Simulation summary

With PBEsol on HSE06 bands with spin–orbit coupling, we obtain for KInO₂ in P3̄m1 a direction-averaged μe at 300 K of 133.0 cm² V⁻¹ s⁻¹, a 300 K electron mobility parallel to the basal plane of 144.4 cm² V⁻¹ s⁻¹ and an electron mobility μe in the c direction at 300 K of 110.2 cm² V⁻¹ s⁻¹. With PBEsol on HSE06 bands with spin–orbit coupling, we obtain for Li₂MgZnN₂ in R3m a direction-averaged μe at 300 K of 600.9 cm² V⁻¹ s⁻¹, a 300 K electron mobility parallel to the basal plane of 600.2 cm² V⁻¹ s⁻¹, an electron mobility μe in the c direction at 300 K of 602.3 cm² V⁻¹ s⁻¹, a μp at 300 K (isotropic average) of 42.39 cm² V⁻¹ s⁻¹, a basal-plane μp at 300 K of 52.55 cm² V⁻¹ s⁻¹ and a μh (∥ c, 300 K) of 22.06 cm² V⁻¹ s⁻¹. With PBEsol on HSE06 bands with spin–orbit coupling, we obtain for CuPt-type InAlP₂ a direction-averaged μe at 300 K of 317.9 cm² V⁻¹ s⁻¹, a 300 K electron mobility parallel to the basal plane of 288.6 cm² V⁻¹ s⁻¹, an electron mobility μe in the c direction at 300 K of 376.5 cm² V⁻¹ s⁻¹, an electron mobility along the stress direction at 300 K of 376.5 cm² V⁻¹ s⁻¹, an average electron mobility perpendicular to the stress at 300 K of 288.6 cm² V⁻¹ s⁻¹ and a μp at 300 K (isotropic average) of 169.2 cm² V⁻¹ s⁻¹. Experiment gives Al0.5In0.5P (alloy, F-43m) an electron mobility of 400 cm²/(V s) (1e+17 carriers per cm³, 300 K, n-type, Se-doped). With PBEsol on HSE06 bands with spin–orbit coupling, we obtain for ScInAl₂N₄ in P2/m a direction-averaged μe at 300 K of 136.8 cm² V⁻¹ s⁻¹ and a μp at 300 K (isotropic average) of 87.43 cm² V⁻¹ s⁻¹. With PBEsol on HSE06 bands with spin–orbit coupling, we obtain for BeZnTe₂ in R3m ((0001) in-plane biaxial strain of +1.2%) a direction-averaged μe at 300 K of 166.9 cm² V⁻¹ s⁻¹, a 300 K electron mobility averaged within the strain plane of 148.3 cm² V⁻¹ s⁻¹, an electron mobility μ⊥ (perpendicular to the strained plane, T = 300 K) of 204.1 cm² V⁻¹ s⁻¹, a μp at 300 K (isotropic average) of 198.9 cm² V⁻¹ s⁻¹, a mean μp within the strained plane at T = 300 K of 234.1 cm² V⁻¹ s⁻¹ and a hole mobility μh normal to the plane of strain at 300 K of 128.6 cm² V⁻¹ s⁻¹. With PBEsol on HSE06 bands with spin–orbit coupling, we obtain for SnGeO₄ in Cmmm ((001) in-plane biaxial strain of +3%) a direction-averaged μe at 300 K of 381.9 cm² V⁻¹ s⁻¹, a 300 K electron mobility averaged within the strain plane of 337.6 cm² V⁻¹ s⁻¹ and an electron mobility μ⊥ (perpendicular to the strained plane, T = 300 K) of 470.6 cm² V⁻¹ s⁻¹. With PBEsol on HSE06 bands with spin–orbit coupling, we obtain for WSTe in R3m (-0.5% biaxial strain in the (0001) plane) a direction-averaged μe at 300 K of 339.8 cm² V⁻¹ s⁻¹, a 300 K electron mobility averaged within the strain plane of 364.0 cm² V⁻¹ s⁻¹, an electron mobility μ⊥ (perpendicular to the strained plane, T = 300 K) of 291.3 cm² V⁻¹ s⁻¹, a μp at 300 K (isotropic average) of 157.7 cm² V⁻¹ s⁻¹, a mean μp within the strained plane at T = 300 K of 191.7 cm² V⁻¹ s⁻¹ and a hole mobility μh normal to the plane of strain at 300 K of 89.64 cm² V⁻¹ s⁻¹. Calculations on In₂AlN₃ in I4̄m2 ((001) in-plane biaxial strain of +0.75%) with PBEsol on HSE06 bands with spin–orbit coupling yield a direction-averaged μe at 300 K of 1637 cm² V⁻¹ s⁻¹, a 300 K electron mobility averaged within the strain plane of 1731 cm² V⁻¹ s⁻¹, an electron mobility μ⊥ (perpendicular to the strained plane, T = 300 K) of 1447 cm² V⁻¹ s⁻¹, a μp at 300 K (isotropic average) of 78.53 cm² V⁻¹ s⁻¹, a mean μp within the strained plane at T = 300 K of 80.91 cm² V⁻¹ s⁻¹ and a hole mobility μh normal to the plane of strain at 300 K of 73.76 cm² V⁻¹ s⁻¹. Calculations on GaAl2PAs2 in P3m1 with PBEsol on HSE06 bands with spin–orbit coupling yield a direction-averaged μe at 300 K of 364.9 cm² V⁻¹ s⁻¹, a 300 K electron mobility parallel to the basal plane of 367.1 cm² V⁻¹ s⁻¹, an electron mobility μe in the c direction at 300 K of 360.5 cm² V⁻¹ s⁻¹, a 300 K electron mobility averaged within the strain plane of 367.1 cm² V⁻¹ s⁻¹, an electron mobility μ⊥ (perpendicular to the strained plane, T = 300 K) of 360.5 cm² V⁻¹ s⁻¹ and a μp at 300 K (isotropic average) of 354.5 cm² V⁻¹ s⁻¹. With PBEsol on HSE06 bands with spin–orbit coupling, we obtain for AlBN₂ in Pmn2₁ ((100) in-plane biaxial strain of +2%) a direction-averaged μe at 300 K of 223.1 cm² V⁻¹ s⁻¹, a 300 K electron mobility averaged within the strain plane of 232.1 cm² V⁻¹ s⁻¹, an electron mobility μ⊥ (perpendicular to the strained plane, T = 300 K) of 205.1 cm² V⁻¹ s⁻¹, a μp at 300 K (isotropic average) of 66.65 cm² V⁻¹ s⁻¹, a mean μp within the strained plane at T = 300 K of 23.87 cm² V⁻¹ s⁻¹ and a hole mobility μh normal to the plane of strain at 300 K of 152.2 cm² V⁻¹ s⁻¹. With PBEsol on HSE06 bands with spin–orbit coupling, we obtain for Sc₂CS in R3m (remark: doubtful) a direction-averaged μe at 300 K of 421.0 cm² V⁻¹ s⁻¹, a 300 K electron mobility parallel to the basal plane of 521.6 cm² V⁻¹ s⁻¹, a 300 K electron mobility averaged within the strain plane of 521.6 cm² V⁻¹ s⁻¹, a μp at 300 K (isotropic average) of 112.6 cm² V⁻¹ s⁻¹, a basal-plane μp at 300 K of 70.65 cm² V⁻¹ s⁻¹ and a μh (∥ c, 300 K) of 196.5 cm² V⁻¹ s⁻¹. With PBEsol on HSE06 bands with spin–orbit coupling, we obtain for SiC (silicon carbide) in Imm2 a direction-averaged μe at 300 K of 2011 cm² V⁻¹ s⁻¹. When SiC (4H) is measured, the electron mobility is 1000 cm²/(V s) (bulk mobility, upper value). With PBEsol on HSE06 bands with spin–orbit coupling, we obtain for MgHgS₂ in Pmc2₁ a direction-averaged μe at 300 K of 198.3 cm² V⁻¹ s⁻¹. With PBEsol on HSE06 bands with spin–orbit coupling, we obtain for InGaAlP₃ in P3m1 a direction-averaged μe at 300 K of 678.4 cm² V⁻¹ s⁻¹, a 300 K electron mobility parallel to the basal plane of 830.7 cm² V⁻¹ s⁻¹, an electron mobility μe in the c direction at 300 K of 373.9 cm² V⁻¹ s⁻¹, a μp at 300 K (isotropic average) of 152.4 cm² V⁻¹ s⁻¹, a basal-plane μp at 300 K of 207.3 cm² V⁻¹ s⁻¹ and a μh (∥ c, 300 K) of 42.54 cm² V⁻¹ s⁻¹. With PBEsol on HSE06 bands with spin–orbit coupling, we obtain for B₂NP in P4̄m2 (uniaxial strain ε = +1% along [001]) (remark: doubtful) a direction-averaged μe at 300 K of 692.9 cm² V⁻¹ s⁻¹, an electron mobility along the stress direction at 300 K of 375.9 cm² V⁻¹ s⁻¹, an average electron mobility perpendicular to the stress at 300 K of 851.4 cm² V⁻¹ s⁻¹, a μp at 300 K (isotropic average) of 473.3 cm² V⁻¹ s⁻¹, a hole mobility parallel to the applied stress at 300 K of 452.9 cm² V⁻¹ s⁻¹ and a mean hole mobility transverse to the applied stress at 300 K of 483.5 cm² V⁻¹ s⁻¹. Calculations on TiSi₃C₄ in Amm2 (uniaxial strain ε = +1.5% along [010]) with PBEsol on HSE06 bands with spin–orbit coupling yield a direction-averaged μe at 300 K of 625.3 cm² V⁻¹ s⁻¹ and an electron mobility along the stress direction at 300 K of 462.5 cm² V⁻¹ s⁻¹.